DFT results

formula & system & theory & remark & C_Q(¹⁷O) [MHz] \\
\hline
a-In–Ga–Zn–O with cation ratio In:Ga:Zn = 3:2:1 & O atom (bonded to 2 In, 1 Ga and 1 Zn; to 1 In, 2 Ga and 1 Zn without the defect; 2.05 Å from the defect) at an O vacancy with one H 6.8 Å away (charge +1; as H on metal; the missing O was bonded to 2 In, 1 Ga and 1 Zn; the metals nearest to the vacant site are Zn at 1.9 Å, In at 1.9 Å, Ga at 2.3 Å, In at 2.5 Å and In at 3.4 Å) & HSE06 on r2SCAN geometries & such values missed their lab check; a learned potential made the glass; includes a lasting rearrangement of the glass & 1.57 \\
amorphous oxide of Ga and Zn in the atomic ratio 5:1 & O atom (bonded to 3 Ga; 2.64 Å from the defect) at interstitial H (charge +1; as a hydroxyl; nearest metals Ga at 2.4 Å, Ga at 2.5 Å, Ga at 2.5 Å, Zn at 3.0 Å and Ga at 3.1 Å) & LAK on r2SCAN geometries & such values missed their lab check; a learned potential made the glass & 5.24 \\
amorphous Ga-Zn oxide (Ga:Zn = 2:1) & O atom (bonded to 2 Ga and 1 Zn at 1.82 to 1.92 Å), defect-free, quenched sample 8 & LAK on r2SCAN geometries & such values missed their lab check; a learned potential made the glass & 4.85 \\
amorphous oxide of In and Ga in the atomic ratio 1:1 & O atom (bonded to 2 In and 2 Ga; 3.55 Å from the defect) at interstitial H (charge +1; as a hydroxyl; nearest metals In at 2.7 Å, In at 2.7 Å, In at 2.8 Å, Ga at 3.0 Å and Ga at 3.4 Å) & LAK on r2SCAN geometries & such values missed their lab check; a learned potential made the glass & 3.16 \\
a-In–Ga–Zn–O with cation ratio In:Ga:Zn = 1:4:1 & O atom (bonded to 3 Ga; 3.45 Å from the defect) at interstitial H (charge +1; as a hydroxyl; nearest metals Ga at 2.3 Å, Zn at 2.4 Å, Zn at 2.4 Å, Ga at 2.7 Å and Ga at 3.0 Å) & LAK on r2SCAN geometries & such values missed their lab check; a learned potential made the glass & 5.25 \\